DFT results

Within LDA on r2SCAN+rVV10 geometries, a polar o-phase (Pca21) HfO$_2$ (011) film with 8 layers of metal ions and vacuum on both sides (polar axis c, with 1 H2O taken up on each face and 1 × (H⁺ taken off on the positive face and H⁺ added on the negative face) per 37 Å² cell) (remark: not checked against measurements; rough, as the bare film leaves this phase) is found to have a reaction energy per cell of the bare film taking up H$_2$O (negative when exothermic) of -3.439 eV.